Computed values

| compound | symmetry | method | result |
|---|---|---|---|
| Na4UPu3Se8 | R-3m, no. 166 | r²SCAN+rVV10 | average Bader charge of Na 0.86 e; average Bader charge of U 1.88 e; average Bader charge of Pu 1.70 e; average Bader charge of Se -1.30 e |
| VNi15Si4 | P4/mmm | r2SCAN | average Bader charge of V 1.17 e; average Bader charge of Ni -0.19 e; average Bader charge of Si 0.43 e |